[r2SCAN+rVV10] GaN(10-10) from a bare start, with 4.1 N per nm² substituted, each by 3 Cl, 0.99 nm² cell (remark: a rebuilt layer, which a real surface needn't reach): average Bader charge on added Cl atoms coordinated to 2 Ga = -0.58 e, ⟨d(Cl–Ga)⟩ for added Cl bonded to 2 Ga = 2.290 Å